Simulation summary

hexagonal La2O3 in P-3m1, Sr on La's site next to Y on La's site, charge 0, spin 1/2, about C1 symmetry, nucleus: La with 7 O at 2.37 to 2.76 Å, 4.42 Å from the atom with the most spin by r2SCAN on HSE06 geometries (remark: a lower, rearranged state exists; the isotropic part lacks core polarization) → isotropic hyperfine constant a_iso of ¹³⁹La 10.6 MHz, axial component T of the ¹³⁹La A-tensor (A∥ = a_iso + 2T) 7.69 MHz